DFT results

| Formula | Symmetry | System | Theory | Remark | Result |
|---|---|---|---|---|---|
| MgPd2Cu | Fm-3m | - | r2SCAN meta-GGA | - | ΔEf -0.48 eV atom⁻¹ |
| BeGeP2 | I-42d | - | PET-OMat-S (machine-learned potential) | - | atomic volume 17.7 Å^3/atom |
| 1T-TaS2 | P-3m1 | +3.6% uniaxial strain along [11-20], other dimensions held | rVV10 | - | calculated VBM–CBM gap 0.00 eV |
| C1 Ga1 Mn4 | No. 97 | - | HISS | not the ground state; doubtful | lowest q = 0 optical phonon frequency ν_opt (minus sign if imaginary) -655.5 1/cm |